Computed values

With DD-RSH-CAM, we obtain for RbTaNb2O8 (P2/c) a calculated Eg (DD-RSH-CAM) of 6.45 eV.